With HSE06-D3(BJ), we obtain for the band of the bend of OH bonded to Hf and Si (the lower in wavenumber of 2 such; one mode per cell) at the reacting site before the step (O)2HfCl2* + H2O → (O)2HfCl(OH)* + HCl (earlier: HfCl4 binds at O-H and loses Cl as HCl, then the grafted group loses Cl as HCl to another O-H) on a-SiO2 (4.1 OH/nm²) (1.5 nm² cell) (remark: such values missed their lab check in r2SCAN+rVV10; one small patch, and a learned potential made the glass; less sure, as it couples to atoms that were held) a harmonic normal-mode frequency of 506 cm^-1.